Formula, System, Functional, Remark, Result
"Ti_Zn-doped Zn2SnO4 (P4122) at 3.12% Zn-site occupancy, 7.7×10²⁰ cm⁻³", "periodic array of neutral dopants, site beside 6 O, at the undoped r2SCAN lattice", r2SCAN meta-GGA, the same calculation in HSE06 missed its lab check, relative change in optical effective mass due to spin-orbit coupling for the undoped host with rigid bands at the same electron density 0.0 %
thallium-doped Si3Ge (P-4m2) with [Tl_Ge] = 1.5×10²¹ cm⁻³ (12.5% of that sublattice), "ordered alloy, periodically repeated neutral dopants, lattice constants fixed at the undoped r2SCAN values", r2SCAN meta-GGA, the same calculation in HSE06 missed its lab check, "SOC-induced change in optical effective mass (undoped host, rigid bands, same hole concentration) 2 %"
rutile GeO2 (P42/mnm) with Cl/(Cl+O) = 1.04% (7.5×10²⁰ cm⁻³), "periodically repeated neutral dopants, lattice constants fixed at the undoped r2SCAN values", r2SCAN meta-GGA, the same calculation in HSE06 missed its lab check, relative change in optical effective mass due to spin-orbit coupling for the undoped host with rigid bands at the same electron density 0.0 %